When a Ga atom (with a share of the trapped electrons; neighbours O at 1.85, 1.90 and 1.93 Å; nearest metal Ga at 2.53 Å; 3.07 Å from the defect) at an O vacancy holding one H (charge -1; as H on metal; the missing O was bonded to 2 Ga and 1 Zn; nearest metals Ga at 1.8 Å, Ga at 1.9 Å, Ga at 3.1 Å, Ga at 3.1 Å and Zn at 3.3 Å) in a-GaZnO (Ga:Zn = 2:1) is calculated with HSE06 ΔSCF on r²SCAN geometries (remark: not checked against measurements; a learned potential made the glass; metals trap two of the electrons; without the cell's charged background, about 0.2 eV higher per unit of positive charge), the E_B(Ga 2p) − ⟨E_B(Ga 2p, defect-free film)⟩ is -0.47 eV.

When a Ga atom (neighbours O at 1.87, 1.90 and 1.92 Å; H at 1.57 Å; nearest metal Zn at 3.00 Å; 1.57 Å from the defect) at an O vacancy holding one H (charge +1; as H on metal; the missing O was bonded to 2 Ga and 1 Zn; nearest metals Ga at 1.6 Å, Zn at 2.6 Å, Ga at 2.7 Å, Ga at 2.9 Å and Ga at 3.1 Å) in amorphous phase of In-Ga-Zn-O with 1:2:1 cation stoichiometry is calculated with HSE06 ΔSCF on r²SCAN geometries (remark: not checked against measurements; a learned potential made the glass; without the cell's charged background, about 0.2 eV higher per unit of positive charge), the E_B(Ga 2p) − ⟨E_B(Ga 2p, defect-free film)⟩ is 0.32 eV.

We ran LAK ΔSCF on r²SCAN geometries on a Ga atom (neighbours O at 1.78, 1.83, 1.84 and 1.96 Å; nearest metal Ga at 2.79 Å; 3.25 Å from the defect) at an O vacancy (charge +2; the missing O was bonded to 3 Ga; nearest metals Ga at 1.9 Å, Ga at 2.1 Å, Ga at 2.4 Å, Ga at 3.3 Å and Ga at 3.3 Å) in amorphous phase of In-Ga-Zn-O with 1:3:2 cation stoichiometry (remark: not checked against measurements; a learned potential made the glass; includes a lasting rearrangement of the glass; without the cell's charged background, about 0.2 eV higher per unit of positive charge) and found that its E_B(Ga 2p) − ⟨E_B(Ga 2p, defect-free film)⟩ is 0.59 eV.

When a Ga atom (bonded to 3 N at 1.97 to 2.08 Å and 1 Ga at 2.66 Å; 1.8 Å from the defect's centre; 6.1 Å into the GaN from the interface at the Ga face (0001) of GaN) at an N vacancy (charge -1; 6.2 Å into the GaN from the interface at the N face (000-1) of GaN) in a stack of coherent epitaxial film of Al0.25Ga0.75N on the (0001) surface of GaN is calculated with PBEsol ΔSCF on HSE06 geometries (remark: atoms' shifts narrowly missed their lab check; one small model of the interface; the alloy is an ordered stand-in), the Ga 2p core-level shift relative to the mean binding energy inside defect-free GaN is -0.78 eV, the Ga 2p initial-state shift with respect to the average binding energy in the interior of the GaN without the defect is -0.28 eV and the screening part of ΔBE(Ga 2p) vs. avg. BE inside defect-free GaN is -0.50 eV.

We ran r²SCAN ΔSCF on a Ga atom (neighbours O at 1.86, 1.86 and 1.87 Å; H at 1.53 Å; nearest metal Ga at 2.94 Å; 1.53 Å from the defect) at an O vacancy holding one H (charge -1; as H on metal; the missing O was bonded to 3 Ga; nearest metals Ga at 1.8 Å, Ga at 1.8 Å, Ga at 2.0 Å, Ga at 3.3 Å and Ga at 3.6 Å) in a-InGaO (In:Ga = 1:5) (remark: not checked against measurements; a learned potential made the glass; metals trap two of the electrons, and in HSE06 such forms are almost never as stable as charge +1; without the cell's charged background, about 0.2 eV higher per unit of positive charge) and found that its E_B(Ga 2p) − ⟨E_B(Ga 2p, defect-free film)⟩ is -0.49 eV.

We ran LAK ΔSCF on r²SCAN geometries on a Ga atom (with a share of the trapped electrons; neighbours O at 1.87, 1.88 and 2.03 Å; H at 1.99 Å; nearest metal Zn at 2.40 Å; 1.72 Å from the defect) at an O vacancy holding one H (charge -1; as H on metal; the missing O was bonded to 2 Ga and 1 Zn; nearest metals Ga at 1.7 Å, Ga at 2.0 Å, Zn at 2.2 Å, Ga at 3.6 Å and Ga at 3.6 Å) in a-GaZnO (Ga:Zn = 1:1) (remark: not checked against measurements; a learned potential made the glass; metals trap two of the electrons; without the cell's charged background, about 0.2 eV higher per unit of positive charge) and found that its E_B(Ga 2p) − ⟨E_B(Ga 2p, defect-free film)⟩ is -0.54 eV.

When a Ga atom (bonded to 4 N at 1.90 to 1.98 Å; 1.9 Å from the defect's centre; 1.6 Å into the GaN from the interface at the N face (000-1) of GaN) at an N dangling bond (backed by three Ga) (charge -1; 0.9 Å into the GaN from the interface at the N face (000-1) of GaN) in a stack of HfO2/GaN(0001) interface is calculated with PBEsol ΔSCF on HSE06 geometries (remark: atoms' shifts narrowly missed their lab check; one small model of the interface), the Ga 2p core-level shift relative to the mean binding energy inside defect-free GaN is -0.63 eV, the Ga 2p initial-state shift with respect to the average binding energy in the interior of the GaN without the defect is -0.57 eV and the screening part of ΔBE(Ga 2p) vs. avg. BE inside defect-free GaN is -0.06 eV.

When the nearest metal to an H on metal at interstitial H (charge -1) in amorphous phase of In-Ga-Zn-O with 2:1:2 cation stoichiometry is calculated with LAK ΔSCF on r²SCAN geometries (remark: not checked against measurements; a learned potential made the glass; without the cell's charged background, about 0.2 eV higher per unit of positive charge; some sites include a lasting rearrangement of the glass; most sites probably have a lower form), the Ga 2p BE shift vs. the defect-free film's Ga mean (average of 5 Ga sites) is -0.06 eV, the minimum Ga 2p core-level binding-energy shift over 5 Ga sites (relative to the Ga mean in the defect-free film) is -0.34 eV, the highest Ga 2p core-level shift among 5 Ga sites, relative to the mean Ga 2p binding energy of the defect-free film is 0.13 eV, the Zn 2p BE shift vs. the defect-free film's Zn mean (average of 16 Zn sites) is -0.12 eV, the minimum Zn 2p core-level binding-energy shift over 16 Zn sites (relative to the Zn mean in the defect-free film) is -0.81 eV and the highest Zn 2p core-level shift among 16 Zn sites, relative to the mean Zn 2p binding energy of the defect-free film is 0.34 eV.